Q: What does HSE06-D3(BJ)//r²SCAN+rVV10 give for the reaction SnH4(g) → SnH3* + H* (dissociative adsorption) at the two atoms of one dimer (bare Ge and bare Ge) on clean Si(001)-2×1 (2.36 nm² cell) (remark: not checked against measurements)?
A: The adsorption energy of the reactant before it reacts (negative values mean binding) is -0.70 eV and the reaction energy from separated reactants to product is -2.12 eV.

Q: What does RPBE//r²SCAN+rVV10 give for the etch step (*Si)2(*SiH)CF + HF(g) → (*Si)2CHF + *SiHF (HF breaking the C-Si dimer bond; C in place of the reacting Si atom) on silicon (100) surface in the 2×1 reconstruction with one hydrogen atom at each end of every dimer (1.18 nm² surface cell) (remark: not checked against measurements)?
A: The ΔE_ads prior to reaction (< 0 when bound) is -0.05 eV and the product energy relative to the separated reactants is -1.69 eV.

Task: estimate the RPBE//r²SCAN+rVV10 result for the etch step (*O)3SiH + H2O(g) → (*O)2SiH(OH) + *OH (H2O breaking the Si-O back bond) on OH-terminated α-cristobalite SiO2(101) (4.9 single silanols/nm²) (1.63 nm² surface cell) (remark: not checked against measurements).
Answer: ΔE_ads before reaction (negative if bound) -0.36 eV, reaction energy relative to the separated reactants 1.03 eV and lowest reaction energy found among the sites, separated reactants to product 0.30 eV

Q: What does RPBE//r²SCAN+rVV10 give for the etch step CH3F(g) → CH3 (on 1 Si) + F (on 1 Si) (CH3F breaking its C-F bond) on bare 4H-SiC(11-20) (1.07 nm² surface cell) (remark: not checked against measurements)?
A: The ΔE_ads before reaction (negative if bound) is -0.11 eV.

Task: estimate the RPBE//r²SCAN+rVV10 result for the etch step (*N)2(*NH)Si(OCH3) + HF(g) → (*N)2(*NH)SiF + CH3OH(g) (HF replacing OCH3) on β-Si3N4(0001) (NH2: 6.0 nm⁻², NH: 6.0 nm⁻²) (1.50 nm² surface cell) (remark: not checked against measurements).
Answer: ΔE_ads prior to reaction (< 0 when bound) -0.35 eV, overall reaction energy (isolated reactants to isolated products) -0.87 eV, E(adsorbed products) − E(separated reactants) -0.85 eV and desorption energy of the gas-phase product -0.02 eV

Q: What does r²SCAN+rVV10 give for the reaction N-AlEt2* + H → N-AlEt(CH2CH2)* + H2 (hydrogen abstraction by a radical; following N-H* + AlEt3 → N-AlEt2* + C2H6; the grafted Al is bonded to one N and one NH2 of the surface) on AlN(10-10) passivated with one NH2 group per top-layer Al and one H atom per top-layer N (0.93 nm² supercell) (remark: not checked against measurements; no other adsorption site was searched)?
A: The ΔE_ads of the pre-reaction complex (negative when bound) is -0.05 eV.

Q: What does ωB97M-V//r²SCAN+rVV10 give for the ligand transfer F* + HCOOH → HCOO* + HF, which hands HCOO to a top Hf atom (originally bonded to 5 F and 1 O) on amorphous HfO2 with 6.7×10¹⁴ F atoms/cm² (1.19 nm² surface cell) (remark: not checked against measurements; one patch of a glass that a learned potential made; the surface is metastable, as it has a lower form)?
A: The ΔE_ads before reaction (negative if bound) is -1.43 eV, the overall reaction energy, separated reactants to separated products is -0.15 eV, the reaction energy to the adsorbed products, referenced to the separated reactants, excluding desorption is -0.78 eV, the E_des of the gaseous product is 0.64 eV and the reaction energy from the separated reactants to the separated products, in the surface's lowest form found is -0.19 eV.